First-principles data

We ran ωB97M-V/SMD//B3LYP-D4 with no outer waters and a literature proton hydration energy on the aqueous equilibrium [Mg(C2HO4)(H2O)4]⁺ ⇌ [Mg(C2O4)(H2O)4] + H⁺ (ligand, in any protonation state: oxalate) (remark: this method missed its lab check; the method's mean absolute error on like measurements is 4.1 log units) and found that its −log K_a at 25 °C is -1.1 and its standard reaction Gibbs energy at 25 °C is -6.4 kJ/mol.